A surface Co atom (bonded to 9 Co, and to C and W of the adsorbate; level with the adsorbate-free surface's top heavy atom) beside the adsorbed product of the step W(CO)5* → W(CO)4* + CO* (earlier: W(CO)6 dissociates at its bond to CO) on pristine cobalt (0001) substrate (at a coverage of 1.19/nm²) was studied in r2SCAN ΔSCF on r2SCAN+rVV10 geometries (remark: its lab check passed, but had no case like this; the product may have lower forms; about the mean of a spin-split line), where its Co 2p3/2 BE shift from the substrate signal equals 0.00 eV, its Co 2p3/2 core-level shift excluding final-state screening, relative to the same line of the substrate equals -0.11 eV and its final-state contribution to the Co 2p3/2 core-level shift relative to the substrate peak equals 0.11 eV.